compound & system & method & remark & result \\
\hline
amorphous mixed oxide of indium, gallium and zinc in the atomic proportions 5:1:6 & nearest metal to an H on metal at an O vacancy holding one H (charge -1; with two electrons trapped on metals) & LAK on r²SCAN geometries & such values missed their lab check; a learned potential made the glass; most sites may ionize in a larger cell; some sites include a lasting rearrangement of the glass; most sites are probably less stable than at charge +1 & size of the quadrupole coupling C_Q of ⁶⁷Zn (mean over 4 sites where that is Zn) 19.0 MHz; size of the quadrupole coupling C_Q of ⁶⁷Zn (lowest of 4 sites where that is Zn) 12.4 MHz; size of the quadrupole coupling C_Q of ⁶⁷Zn (highest of 4 sites where that is Zn) 24.5 MHz; scatter (1σ) of the size of the quadrupole coupling C_Q of ⁶⁷Zn (over 4 sites where that is Zn) 5.0 MHz \\
a-InZnO (In:Zn = 1:5) & metal with a share of the trapped electrons at interstitial H (charge -1; with two electrons trapped on metals) & r2SCAN & such values missed their lab check; a learned potential made the glass; most sites may ionize in a larger cell; some sites include a lasting rearrangement of the glass; most sites are probably less stable than at charge +1 & size of the quadrupole coupling C_Q of ⁶⁷Zn (mean over 10 sites where that is Zn) 18.0 MHz; size of the quadrupole coupling C_Q of ⁶⁷Zn (lowest of 10 sites where that is Zn) 7.5 MHz; size of the quadrupole coupling C_Q of ⁶⁷Zn (highest of 10 sites where that is Zn) 32.3 MHz; scatter (1σ) of the size of the quadrupole coupling C_Q of ⁶⁷Zn (over 10 sites where that is Zn) 8.3 MHz \\
underdense amorphous InGaZnO$_{4}$ of density 4.75 g/cm³ & nearest metal to an H on metal at interstitial H (charge -1) & HSE06 on r²SCAN geometries & such values missed their lab check; a learned potential made the glass; most sites include a lasting rearrangement of the glass; most sites probably have a lower form & size of the quadrupole coupling C_Q of ⁶⁷Zn (mean over 7 sites where that is Zn) 22.3 MHz; size of the quadrupole coupling C_Q of ⁶⁷Zn (lowest of 7 sites where that is Zn) 13.2 MHz; size of the quadrupole coupling C_Q of ⁶⁷Zn (highest of 7 sites where that is Zn) 54.4 MHz; scatter (1σ) of the size of the quadrupole coupling C_Q of ⁶⁷Zn (over 7 sites where that is Zn) 14.5 MHz \\